Calculated properties

- BaPt4Si4 [I4/m], (100) surface, 4.2 Å film: r²SCAN mean distance to the nearest neighbour 2.463 Å, distance between the film's outermost nuclei 2.949 Å, shortest distance between two atoms 2.336 Å
- ZrPt2Se5Te [Cm], sheet, 3 layers: HSE06+D3 mean distance to the nearest neighbour 2.530 Å, height between the outermost atoms 15.69 Å, mean spacing of the layers 6.260 Å
- tetragonal PtAu4 intermetallic [I4/m], (101) slab, 10.3 Å slab: r²SCAN mean distance to the nearest neighbour 2.792 Å, distance between the film's outermost nuclei 9.346 Å, shortest distance between two atoms 2.750 Å
- hexagonal PtAu intermetallic [P63/mmc], (10-10) slab, 12.1 Å slab: r²SCAN mean distance to the nearest neighbour 2.761 Å, distance between the film's outermost nuclei 10.11 Å, shortest distance between two atoms 2.724 Å
- Rb2CuCl2Br2 [Cmce], (100) surface, 8.1 Å film: PBEsol mean distance to the nearest neighbour 2.635 Å, distance between the film's outermost nuclei 5.002 Å, shortest distance between two atoms 2.276 Å
- Hg2ZnS3 [Cmc21], (010) surface, 7.0 Å film: HSE06 mean distance to the nearest neighbour 2.360 Å, distance between the film's outermost nuclei 5.431 Å, shortest distance between two atoms 2.251 Å
- MgZn2P2 (magnesium zinc phosphide), thin (11-20)-oriented layer, thickness ≈ 8 Å, indices referred to the ordered cell, Be substituted for the outermost Zn: PBEsol mean distance to the nearest neighbour 2.277 Å, height between the outermost atoms 5.907 Å, distance from a replaced site to the nearest atom of the rest of the film 2.151 Å
- NiAl2 [C2/m], (100) surface, 19.2 Å film: r²SCAN mean distance to the nearest neighbour 2.481 Å, distance between the film's outermost nuclei 17.60 Å, shortest distance between two atoms 2.422 Å
- SrMg2Ag intermetallic, thin (001)-oriented layer, ~13 Å thick, outermost Mg replaced by Cd: PBEsol mean distance to the nearest neighbour 2.916 Å, height between the outermost atoms 11.11 Å, distance from a replaced site to the nearest atom of the rest of the film 2.808 Å
- rhombohedral Sc4Rh2Ga intermetallic [R-3m], (0001) slab, 14.5 Å slab: r²SCAN mean distance to the nearest neighbour 2.742 Å, distance between the film's outermost nuclei 12.95 Å, shortest distance between two atoms 2.723 Å
- YPd2ZnGa2 [P-3m1], (11-20) surface, 4.3 Å film: r²SCAN mean distance to the nearest neighbour 2.633 Å, distance between the film's outermost nuclei 2.314 Å, shortest distance between two atoms 2.558 Å
- orthorhombic Ba2SeTe(100) [Pmmn], 11.9 Å slab: HSE06 mean distance to the nearest neighbour 3.261 Å, distance between the film's outermost nuclei 9.813 Å, shortest distance between two atoms 3.155 Å
- tetragonal WIr intermetallic [P4/mmm], (110) slab, 9.7 Å slab: r²SCAN mean distance to the nearest neighbour 2.683 Å, distance between the film's outermost nuclei 7.633 Å, shortest distance between two atoms 2.648 Å
- tetragonal Mg4Ag5Zn intermetallic [P4/mmm], (110) slab, 4.6 Å slab: r²SCAN mean distance to the nearest neighbour 2.778 Å, distance between the film's outermost nuclei 2.721 Å, shortest distance between two atoms 2.749 Å
- YZn2Ga, (10-10) film, about 7 Å thick (on the ordered crystal's own axes), with Dy for the outermost Y: PBEsol mean distance to the nearest neighbour 2.681 Å, height between the outermost atoms 6.051 Å, distance from a replaced site to the nearest atom of the rest of the film 2.874 Å
- orthorhombic Hf3Rh2PdGaAl2(010) [Amm2], 18.6 Å slab: r²SCAN mean distance to the nearest neighbour 2.636 Å, distance between the film's outermost nuclei 17.02 Å, shortest distance between two atoms 2.539 Å
- rhombohedral Ru2RhCoAl4 intermetallic [R3m], (11-20) slab, 10.4 Å slab: PBEsol mean distance to the nearest neighbour 2.505 Å, distance between the film's outermost nuclei 8.355 Å, shortest distance between two atoms 2.457 Å
- tetragonal Y2NiIn intermetallic [P4/mmm], (110) slab, 9.6 Å slab: r²SCAN mean distance to the nearest neighbour 2.831 Å, distance between the film's outermost nuclei 7.458 Å, shortest distance between two atoms 2.635 Å
- monoclinic V2GeO6(100) [C2/m], 6.9 Å slab: r²SCAN mean distance to the nearest neighbour 1.827 Å, distance between the film's outermost nuclei 6.317 Å, shortest distance between two atoms 1.808 Å
- rhombohedral NiCuAl2 intermetallic [R3m], (11-20) slab, 4.1 Å slab: r²SCAN mean distance to the nearest neighbour 2.422 Å, distance between the film's outermost nuclei 2.940 Å, shortest distance between two atoms 2.328 Å
- Sc5In2Al [I4/mmm], (100) surface, 8.9 Å film: r²SCAN mean distance to the nearest neighbour 3.015 Å, distance between the film's outermost nuclei 6.864 Å, shortest distance between two atoms 2.937 Å
- tetragonal Ba2Rh intermetallic [P42/mnm], (100) slab, 10.7 Å slab: r²SCAN mean distance to the nearest neighbour 2.929 Å, distance between the film's outermost nuclei 8.582 Å, shortest distance between two atoms 2.871 Å
- orthorhombic MgRhIn2 intermetallic [Cmcm], (001) slab, 12.6 Å slab: r²SCAN mean distance to the nearest neighbour 2.716 Å, distance between the film's outermost nuclei 11.51 Å, shortest distance between two atoms 2.632 Å
- IrRh2, (001) film, about 11 Å thick, with Ni for the outermost Ir: PBEsol mean distance to the nearest neighbour 2.588 Å, height between the outermost atoms 9.233 Å, distance from a replaced site to the nearest atom of the rest of the film 2.526 Å
- trigonal GaAlPAs(11-20) [P3m1], 3.9 Å slab: HSE06 mean distance to the nearest neighbour 2.320 Å, distance between the film's outermost nuclei 2.496 Å, shortest distance between two atoms 2.292 Å
- NbAuAl [P-6m2], (11-20) surface, 6.6 Å film: r²SCAN mean distance to the nearest neighbour 2.645 Å, distance between the film's outermost nuclei 4.626 Å, shortest distance between two atoms 2.514 Å
- orthorhombic TlFeBr4 (thallium iron bromide) [Pnna], (001) slab, 15.2 Å slab: HSE06 (remark: not the ground state) mean distance to the nearest neighbour 2.517 Å, distance between the film's outermost nuclei 14.66 Å, shortest distance between two atoms 2.337 Å
- cubic YAuCuIn intermetallic [F-43m], (110) slab, 7.1 Å slab: r²SCAN mean distance to the nearest neighbour 2.808 Å, distance between the film's outermost nuclei 5.170 Å, shortest distance between two atoms 2.702 Å
- BaSrCdAs2 [Cmc21], (010) surface, 8.7 Å film: HSE06 mean distance to the nearest neighbour 2.894 Å, distance between the film's outermost nuclei 6.643 Å, shortest distance between two atoms 2.650 Å
- Sc3NiAl3Si2 (scandium nickel aluminum silicide), thin (10-10)-oriented layer, thickness ≈ 11 Å, indices referred to the ordered cell, Ti substituted for the outermost Sc: PBEsol mean distance to the nearest neighbour 2.534 Å, height between the outermost atoms 9.605 Å, distance from a replaced site to the nearest atom of the rest of the film 2.427 Å
- monoclinic Sr2Pd2Bi3 intermetallic [C2/m], (100) slab, 5.3 Å slab: r²SCAN mean distance to the nearest neighbour 2.795 Å, distance between the film's outermost nuclei 3.090 Å, shortest distance between two atoms 2.751 Å
- monoclinic Cr2Rh5 intermetallic [C2/c], (001) slab, 13.5 Å slab: r²SCAN (remark: doubtful) mean distance to the nearest neighbour 2.563 Å, distance between the film's outermost nuclei 13.15 Å, shortest distance between two atoms 2.478 Å